{"formula": "gas-phase dissociative ionization e⁻ + Sb(NEtMe)2(OH) → Sb(NEtMe)(OH) + NEtMe⁺ (rearranged) + 2 e⁻", "xc": "ωB97M-V//ωB97X-D3(BJ)", "remark": "not checked against measurements", "thermochemical threshold Eth(0 K) [eV]": 7.60}
{"formula": "C substituting for Si at the coincidence interface of tetragonal MoSi2(110) with N-terminated WC-type TaN(0001)", "case": "one solute atom per 0.71 nm², matched at 4:9 surface cells, rotated by 0.1°, TaN strained by 2.8% and 2.5%", "xc": "RPBE", "remark": "the same calculation in r2SCAN missed its lab check; an idealized interface, with no sites tried inside the TaN; the fracture surfaces are metastable", "Rice-Wang strengthening energy per solute atom (positive = strengthening, negative = embrittling), solute remaining on the TaN surface [eV]": 1.32}
{"formula": "Si₂Cl₆ adsorbate on the Si termination of Mo₃Si(110) with an existing N(CH₃)₂ adlayer (3.0 N(CH₃)₂ nm⁻²)", "case": "supercell area of 1.35 nm²", "xc": "rev-vdW-DF2", "remark": "this method missed its lab check on clean surfaces; it binds differently on the clean surface", "shift in adsorption energy vs. the clean surface (positive if weaker) [eV]": 0.20}
{"formula": "clean Mo(110) surface", "case": "band of the Si-Cl stretch of Cl bonded to Si (mixed with the Mo-Si stretch of Si bonded to three Cl and Mo; one mode per cell) at the reacting site after the step SiCl4 → SiCl3* + Cl*, 1.1 nm² surface cell", "xc": "r2SCAN+rVV10", "remark": "the product may have lower forms", "mean length of the bonds involved in the stretch [angstrom]": 2.063, "Cartesian interatomic force constant along the bond [eV/Å²]": 13.7, "fraction of the band's vibrational character from the assigned motion [%]": 77}
{"formula": "zircon-type HfSiO₄", "case": "hydrogen–titanium complex (Hᵢ–Ti_Hf), charge +1, atom: Si with 4 O at 1.60 to 1.71 Å, 2.2 Å from the defect", "xc": "r2SCAN ΔSCF", "remark": "such values missed their lab check; the frozen core may make Si's shifts 10 to 20% too large", "Si 2p core-level binding energy shift from the defect-free crystal [eV]": 0.83, "initial-state component of the silicon 2p XPS chemical shift, referenced to the defect-free host [eV]": 0.80, "final-state relaxation contribution to the Si 2p BE shift from the perfect-lattice value [eV]": 0.03}
{"formula": "gaseous BMe2(acac)", "case": "name: (acetylacetonato)dimethylborane", "xc": "binary-encounter-Bethe (BEB) theory on Hartree-Fock orbitals with an ωB97M-V threshold", "remark": "not checked against measurements", "total ionisation cross section σ_ion for 70 eV electrons [Å²]": 20.9, "total ionisation cross section σ_ion for 100 eV electrons [Å²]": 20.7, "total ionisation cross section σ_ion for 200 eV electrons [Å²]": 16.8, "total ionisation cross section σ_ion for 500 eV electrons [Å²]": 10.0, "total ionisation cross section σ_ion for 1000 eV electrons [Å²]": 6.12}
{"formula": "amorphous In-Ga-Zn-O (In:Ga:Zn = 1:3:6)", "case": "O atom (bonded to 1 Ga and 2 Zn; 3.31 Å from the defect) at an O vacancy with one H 4.2 Å away (charge -1; as H on metal; the missing O was bonded to 1 Ga and 3 Zn; the metals nearest to the vacant site are Zn at 1.4 Å, Zn at 1.4 Å, Zn at 1.6 Å, Zn at 3.4 Å and Zn at 3.4 Å)", "xc": "HSE06 on r2SCAN geometries", "remark": "such values missed their lab check; a learned potential made the glass; metals trap two of the electrons, and in HSE06 such forms are almost never as stable as charge +1", "oxygen-17 quadrupolar coupling C_Q [MHz]": 5.52}
{"formula": "amorphous In-Ga-Zn-O (In:Ga:Zn = 5:1:3)", "case": "O atom (bonded to 3 In and 1 Ga; to 2 In and 1 Ga without the defect; 3.52 Å from the defect) at interstitial H (charge -1; as a hydroxyl; nearest metals Zn at 2.6 Å, Zn at 2.6 Å, In at 2.6 Å, In at 2.6 Å and Ga at 2.7 Å)", "xc": "HSE06 on r2SCAN geometries", "remark": "such values missed their lab check; a learned potential made the glass; metals trap two of the electrons, and in HSE06 such forms are almost never as stable as charge +1; includes a lasting rearrangement of the glass; the sign means little, as η is near 1", "oxygen-17 quadrupolar coupling C_Q [MHz]": -2.99}
{"formula": "Pt", "sg": "Fm3̄m", "case": "ledge along [011] on the (100)-oriented surface, vicinal model: unreconstructed (5 1̄ 1), single-height steps, terrace width = 6.9 Å", "xc": "RPBE on rescaled PBEsol geometries", "remark": "the same calculation in r2SCAN+rVV10 missed its lab check; not converged with the slab's thickness or the k-mesh", "E_step per period along the step [meV]": -2, "E_step per unit length [meV/Å]": -0.7}
{"formula": "4H-SiC", "sg": "P6₃mc", "case": "chlorine–boron complex (Cl_C–B_C), 4H polytype, charge -1, spin 1/2, on the hexagonal site of C and the quasi-cubic site of C, about C1 symmetry, nucleus: C with 4 Si at 1.84 to 1.90 Å, 1.84 Å from the atom with the most spin", "xc": "r2SCAN on HSE06 geometries", "spin-up minus spin-down electron count in the atom's Voronoi cell [electrons]": 0.033}
{"formula": "H-terminated Ge(110) except at the reaction site", "case": "reaction I* + H* → HI(g) (recombinative desorption) at two bonded surface atoms (Ge-I and Sn-H), 1.36 nm² supercell", "xc": "HSE06-D3(BJ)//r2SCAN+rVV10 with a CCSD(T) cluster correction", "remark": "r2SCAN+rVV10 missed its lab check on barriers", "E_act [eV]": 1.75, "reverse activation energy from the adsorbed products [eV]": 0.18, "overall activation energy, largest rise from any state to a later one, with desorption included [eV]": 2.01}
{"formula": "self-trapped holes (a peroxide at charge +2) in amorphous InGaZnO4 (cooled at 3 K/ps)", "case": "on atoms within a few Å of an O site at the top of the valence band, originally bonded to Ga at 1.86 Å, Zn at 2.01 Å, Ga at 2.08 Å, Zn at 2.16 Å", "xc": "DD-PBE0", "remark": "a learned potential made the glass; not checked against measurements, and a related check on crystals missed; a single hole may be bound too weakly; one site in one model; includes a lasting rearrangement of the glass", "E_CBM - E(2+/+) [eV]": 1.59, "E(2+/+) - E_VBM [eV]": 1.92}
{"formula": "the reaction IrCl(CO)3* + H* → Ir(CO)3* + HCl* on Al/Ir-terminated IrAl(110) precovered with 7.8 H per nm²", "case": "1.02 nm² cell", "xc": "r2SCAN+rVV10//rev-vdW-DF2", "remark": "the same calculation in rev-vdW-DF2 missed its lab check on clean surfaces' barriers; a bond is so stretched that an adsorbate may be little more than its pieces; an adsorbed state may be short-lived; the layer rearranges into a higher form than its reference, and a lower one may exist", "ETS − EIS, with the reactants adsorbed separately as the initial state [eV]": 1.54}
{"formula": "wurtzite AlN", "sg": "P6₃mc", "case": "iridium-for-aluminum substitution (Ir_Al), charge state -1, 3 unpaired electrons, free-carrier scattering neglected, defect concentration 1 × 10²⁰ cm⁻³, directionally averaged", "xc": "r2SCAN + T-matrix and Boltzmann transport", "remark": "this method missed its lab check on dopants that give free carriers; leaves out scattering by the defect's spin or reorientation", "phonon thermal conductivity at 300 K with the defect's mass mismatch but unchanged force constants [W m⁻¹ K⁻¹]": 120}
{"formula": "amorphous oxide of In and Ga in the atomic ratio 2:1", "case": "Ga atom (bonded to 4 O at 1.82 to 1.92 Å), pristine, quenched model 4", "xc": "HSE06 on r2SCAN geometries", "remark": "such values missed their lab check; a learned potential made the glass", "C_Q(⁷¹Ga) [MHz]": -18.6}
{"formula": "a-SiO₂ surface at a coverage of 4.1 OH/nm²", "case": "band of the symmetric Si-O stretch of O bonded to Mo and Si (mixed with the Si-O stretch of O bonded to Mo and Si; Mo-O stretch of O bonded to Mo and Si; one mode per cell) at the reacting site after the step O-H* + (O)2MoCl3* → (O)3MoCl2* + HCl (earlier: MoCl5 binds at O-H and loses Cl as HCl, then the grafted group loses Cl as HCl to another O-H), 1.5 nm² surface cell", "xc": "rev-vdW-DF2", "remark": "such values missed their lab check in r2SCAN+rVV10; one small patch, and a learned potential made the glass; the product may have lower forms", "harmonic vibrational frequency [cm^-1]": 946}
{"formula": "aqueous cleavage of the Si-Sb bond of Si(OH)3-SbH2 (a cluster model of antimony-doped silicon) by water", "case": "associative pathway in pure water, 3 extra explicit H2O", "xc": "PBE0-D3(BJ)/SMD//B3LYP-D4", "remark": "this method missed its lab check; the change with temperature is unreliable", "per-bond log10 TST rate (rate in s⁻¹) in water alone at T = 80 °C": 2.4, "per-bond log10 TST rate (rate in s⁻¹) in water alone at T = 160 °C": 2.9}
{"formula": "W", "sg": "Im3̄m", "case": "bismuth diffusing by the vacancy mechanism, occupying the W lattice site, associated with a missing W atom", "xc": "RPBE on r2SCAN geometries", "remark": "the same calculation in r2SCAN missed its lab check on differences between solutes", "activation energy for diffusion including vacancy formation, thermal equilibrium vacancies [eV]": 4.32, "diffusion activation energy at constant vacancy concentration [eV]": 1.08}
{"formula": "O dangling bond (backed by one Si) with added H near the interface of amorphous SiO2 on monolayer MoS2", "case": "d_int = 0.8 Å (in a-SiO₂, from interface #2)", "xc": "HISS", "remark": "one site in one model; a lower structure may be missing; the same calculation in HSE06 missed its lab check", "passivation energy with atoms taken from or released to H₂ molecules, EF at mid-gap of 1L MoS₂ (negative exothermic) [eV]": -2.74}
{"formula": "InF₃ (011̄2)", "case": "reaction In* + N2H4(g) → In(N2H4)* at a top In atom (originally bonded to 6 F), 1.17 nm² supercell", "xc": "r2SCAN+rVV10", "remark": "not checked against measurements", "ligand uptake energy (negative = exothermic) [eV]": -1.53}
{"formula": "SiH₃I + BH₃ → SiH₄ + BH₂I (gas-phase ligand exchange)", "xc": "transition-state theory with Eckart tunneling on ωB97M-V//ωB97X-D3(BJ)", "remark": "not checked against measurements", "log₁₀[k∞(100 °C)/(cm³ molec⁻¹ s⁻¹)]": -19.6, "log₁₀[k∞(200 °C)/(cm³ molec⁻¹ s⁻¹)]": -18.1, "log₁₀[k∞(300 °C)/(cm³ molec⁻¹ s⁻¹)]": -17.2, "log₁₀[k∞(400 °C)/(cm³ molec⁻¹ s⁻¹)]": -16.5}
{"formula": "the aqueous cleavage of the Si-O bond of Si(OSiH3)3-OH (a cluster model of SiO2) by OH⁻ with N(CH3)4⁺", "case": "3 further explicit waters, etchant at 1 mol/L, its parts already together, associative path", "xc": "r2SCAN-D4/SMD//B3LYP-D4", "remark": "this method missed its lab check", "complexation free energy at 25 °C (reactant complex minus separated reactants) [kJ/mol]": -26.0, "G(TS1) − G(separated reactants) for Si–O bond formation with H transfer at 25 °C [kJ/mol]": 39.8, "G_rel of the intermediate (adduct, 25 °C, separated reactants as reference) [kJ/mol]": -7.6, "G_rel of transition state 2 (H transfer and Si–O bond rupture, 25 °C, zero at the isolated reactants) [kJ/mol]": 38.0, "G_rel of the product complex (25 °C, reference: infinitely separated reactants) [kJ/mol]": -26.5}
{"formula": "rock-salt MgO", "case": "platinum-for-magnesium substitution (Pt_Mg), spin-polarized, total moment 1 μB at charge state -1 and 0 μB at charge state -2", "xc": "HISS", "remark": "this method missed its lab check", "E(-/2-) - E_VBM [eV]": 6.33, "E_CBM - E(-/2-) [eV]": 1.48}
{"formula": "otherwise clean Si(001)-2×1 under +1.5% in-plane strain", "case": "reaction SiH2Cl* → SiH2* + Cl* (decomposition of an adsorbed fragment; the group's Cl moves to a surface Si atom that is three or more bonds from its site, and its Si atom bonds to a surface Si atom that is two bonds from its site) at the two atoms of one dimer (Si-SiH2Cl and Si-Cl), 2.44 nm² supercell", "xc": "rev-vdW-DF2//r2SCAN+rVV10", "remark": "r2SCAN+rVV10 missed its lab check on barriers; a state with two lone dangling bonds may have a lower, spin-polarized form; the reference surface relaxed to a lower form", "E_act [eV]": 0.58, "reverse barrier [eV]": 0.89}